Formula & Symmetry & Method & Result \\
\hline
PaOF₃ & Immm, No. 71 & HSE06 & calculated VBM–CBM gap 4.55 eV \\
ZrSF & P4/nmm, No. 129 & PBE & maximum local moment m_max 0.25 μ_B; magnetization 0.12 T; abs(P(EF)) 55 %; energy by which FM order is favored over the best competing order 8 meV per magnetic atom \\